Simulation summary

At the r2SCAN meta-GGA level, a (001)-oriented surface of Ni9SiTe2 in P-4m2, tetragonal shows a surface energy of 0.07 J/m^2. At the r2SCAN meta-GGA level, a (010)-oriented surface of Zn2TeO5 in Cmcm, orthorhombic shows a surface energy of 0.66 J/m^2. At the r2SCAN meta-GGA level, the (221) surface of MgWOsZn in F-43m shows a surface energy of 2.13 J/m^2. At the r2SCAN meta-GGA level, a (10-10)-oriented surface of wurtzite BeTe shows a surface energy of 0.40 J/m^2. At the r2SCAN meta-GGA level, the (111) surface of MgPtIn in F-43m shows a surface energy of 0.88 J/m^2. At the r2SCAN meta-GGA level, the (10-1) surface of HfZr2C2 in C2/c shows a surface energy of 1.81 J/m^2. According to r2SCAN+rVV10, a (01-15)-oriented surface of CdHgTe2 in R3m, rhombohedral (remark: may be polar) has a surface energy of 0.39 J/m^2. At the r2SCAN meta-GGA level, the (010) surface of CuSi2P3 in Imm2 shows a surface energy of 0.90 J/m^2. At the r2SCAN+U+rVV10 level, the (01-15) surface of LiNiF6 in R-3 shows a surface energy of 0.31 J/m^2. At the r2SCAN+rVV10 level, a (10-17)-oriented surface of In2Ge2TeSe in R3m, rhombohedral (remark: may be polar) shows a surface energy of 0.67 J/m^2. At the r2SCAN meta-GGA level, a (100)-oriented surface of NiFe3Zr2 in Pmma, orthorhombic shows a surface energy of 2.40 J/m^2. According to r2SCAN+rVV10, a (3-1-21)-oriented surface of AgCsTe in R-3, rhombohedral (remark: perhaps lowered by a distortion) has a surface energy of 0.29 J/m^2. At the r2SCAN meta-GGA level, a (101)-oriented surface of Na7Be8MnSiO32As7 in P1, triclinic shows a surface energy of 0.73 J/m^2. At the r2SCAN meta-GGA level, a (100)-oriented surface of Pd4Ni in I4/m, tetragonal shows a surface energy of 1.85 J/m^2. According to r2SCAN+rVV10, a (1-100)-oriented surface of CdPmSrF7 in P-1, triclinic has a surface energy of 0.85 J/m^2. At the r2SCAN meta-GGA level, a (11-20)-oriented surface of WTaHf3Si3N in P6322, hexagonal shows a surface energy of 2.31 J/m^2. According to r2SCAN meta-GGA, the (100) surface of Mg3Pt17Ga4 in Pmmm has a surface energy of 1.74 J/m^2. At the r2SCAN meta-GGA level, a (010)-oriented surface of SnSr2O4 in Cmce, orthorhombic shows a surface energy of 0.81 J/m^2. According to r2SCAN meta-GGA, a (0001)-oriented surface of ZnV2TaC2 in P63/mmc, hexagonal has a surface energy of 1.79 J/m^2. According to r2SCAN meta-GGA, the (101) surface of LiCaLaWO6 in P21 has a surface energy of 0.88 J/m^2. At the r2SCAN meta-GGA level, a (001)-oriented surface of AlFeCo2 in P4/mmm, tetragonal shows a surface energy of 2.63 J/m^2. According to r2SCAN meta-GGA, a (102)-oriented surface of Mo2Ca3O9 in Pnma, orthorhombic (remark: perhaps lowered by a distortion) has a surface energy of 0.48 J/m^2. According to r2SCAN+rVV10, the (001) surface of CsAgHfTe3 in Cmcm has a surface energy of 0.40 J/m^2. According to r2SCAN meta-GGA, a (001)-oriented surface of GdCN2F in Pnma, orthorhombic has a surface energy of 0.58 J/m^2. According to r2SCAN meta-GGA, a (001)-oriented surface of ZrAsP in Pmma, orthorhombic has a surface energy of 0.74 J/m^2. At the r2SCAN+rVV10 level, the (011) surface of Mg2In12Sn10PTe23 in Imm2 shows a surface energy of 0.38 J/m^2. At the r2SCAN meta-GGA level, a (110)-oriented surface of calcium ferrite-type Al2CaO4 shows a surface energy of 1.70 J/m^2. According to r2SCAN meta-GGA, a (111)-oriented surface of ThCo2PrLaSrO8 in Cm, monoclinic has a surface energy of 0.95 J/m^2. At the r2SCAN+rVV10 level, the (11-23) surface of Cd4TeS3 in R3m shows a surface energy of 0.56 J/m^2. According to r2SCAN meta-GGA, a (100)-oriented surface of La4ON3 in Pm-3m, cubic has a surface energy of 0.69 J/m^2. At the r2SCAN+U level, the (102) surface of CuCoO2 in P42/mmc shows a surface energy of 1.09 J/m^2. At the r2SCAN meta-GGA level, the (11-2) surface of Ba2BiTaO6 in C2/m shows a surface energy of 0.56 J/m^2.